Formula & Symmetry & Method & Remark & Result \\
\hline
Co$_2$NiSn & P4/mmm & LDA & doubtful: it relaxed to a cell whose proportions differ from the given one's by over 8% & lowest ω$_{opt}$(Γ) (< 0 if imaginary) 113.9 cm-1 \\
Hg$_2$S$_2$SeZn & C2 & r²SCAN & doubtful: it relaxed to a cell whose proportions differ from the given one's by over 8% & formation energy -0.41 eV atom⁻¹ \\